Calculated properties

r2SCAN gives a neutral Ag vacancy (site 2 of 2) in PdAuAg6 (P-6m2) (24-atom cell, from the pure elements) a defect formation enthalpy ΔHf of 0.97 eV.
rev-vdW-DF2 gives a neutral Ga-on-In antisite in Nb4InGaB2 (P-6m2) (32-atom cell, from the pure elements) (remark: doubtful: it includes the strain energy of another functional's geometry) a defect formation enthalpy ΔHf of -0.25 eV.
N12 gives a neutral H interstitial in In3Ga3AlSb7 (Cm) (42-atom cell, μi = μi(pure element)) (remark: doubtful: it includes the strain energy of another functional's geometry) a defect formation enthalpy ΔHf of 1.16 eV.
rev-vdW-DF2 predicts that neutral Ag on the Pd site (site 2 of 4) in NbPd9Ag2 (P4/mmm) (24-atom cell, μi = μi(pure element)) (remark: doubtful: it includes the strain energy of another functional's geometry) has a defect formation enthalpy ΔHf of -0.10 eV.
PBEsol gives a neutral S vacancy (next to 1 Mo and 2 Nb) in a sheet of VMoNbS6 (27-atom cell, μi = μi(pure element)) a defect formation enthalpy ΔHf of 2.77 eV.
SevenNet-0 (machine-learned potential) gives a neutral Se vacancy (next to 1 Cr, 2 Ti and 1 V) in CrTiVSe4 (P1) (35-atom cell, μi = μi(pure element)) a defect formation enthalpy ΔHf of 3.05 eV.
HSE06 predicts that neutral Si on the Ni site in orthorhombic TiNiSi (Pnma) (24-atom cell, μi = μi(pure element)) (remark: doubtful: it includes the strain energy of another functional's geometry) has a defect formation enthalpy ΔHf of 1.37 eV.
optB88-vdW predicts that a neutral Cd vacancy (site 1 of 2) in Cd2Hg2ZnS5 (Cm) (50-atom cell, from the pure elements) (remark: doubtful: it includes the strain energy of another functional's geometry) has a defect formation enthalpy ΔHf of 3.19 eV.
PBEsol gives a neutral Mg-on-Rh antisite (next to 4 In and 4 Mg) in Mg2Rh3In (Cmmm) (54-atom cell, from the pure elements) (remark: doubtful) a defect formation enthalpy ΔHf of 0.30 eV.
HSE06 gives a neutral As vacancy in GaBAs2 (I-42d) (64-atom cell, μi = μi(pure element)) (remark: doubtful: it includes the strain energy of another functional's geometry) a defect formation enthalpy ΔHf of 4.06 eV.
OFR2 gives a neutral Ag vacancy (site 3 of 4) in Ag5Al3 (P-4m2) (32-atom simulation cell, Ag-rich chemical potentials) (remark: doubtful: it includes the strain energy of another functional's geometry) a defect formation enthalpy ΔHf of 0.74 eV.
r2SCAN+rVV10 predicts that a neutral Ta-on-Pt antisite (site 1 of 2) in TaMoCo4Pt2 (Amm2) (32-atom cell, from the pure elements) (remark: doubtful: it includes the strain energy of another functional's geometry) has a defect formation enthalpy ΔHf of 1.81 eV.